Crystal	Symmetry	System	Functional	Remark	Surface energy [J/m²]
Mg5Zn2O7	C2/m	(401) surface	DFT-r2SCAN	-	1.01
(001) Mg2ZnO3 surface	Cmcm	-	DFT-r2SCAN	-	1.00
(0001) Li7BaBi surface	P3m1	-	DFT-PBEsol	-	0.34
(110) Lu2Sc4WN8 surface	Cm	-	DFT-r2SCAN	-	1.17
(0001) Zr2Ag2Al surface	P-3m1	-	DFT-r2SCAN	-	0.77
CsMgAs	P4/nmm	(001) surface	r²SCAN+rVV10	-	0.17
(100) MgMo9Zn7Al18Ge surface	P1	-	DFT-r2SCAN	-	1.48
FeSb2	I4/mcm	(100) surface	DFT-r2SCAN	-	0.13
(110) Ac2Hf2O7 surface	Fd-3m	-	DFT-r2SCAN	-	1.34
(110) Zn4O(SeO4)3 surface	F-43c	-	DFT-r2SCAN	perhaps lowered by a distortion	0.42
(130) AcSnGe surface	Cmmm	-	DFT-r2SCAN	-	0.60
(11-1) La4Au9Ga24 surface	C2/m	-	DFT-PBEsol	-	0.85
(310) Cr4ZrN5 surface	I4/m	-	DFT-PBEsol	-	1.56
(012) Zr2W3Re surface	Pmma	-	DFT-r2SCAN	-	3.24
(110) SrGd2HfO6 surface	Cmc21	-	DFT-r2SCAN	-	0.71
(103) tetragonal spinel CuRh2O4 surface	-	-	DFT-r2SCAN	-	1.48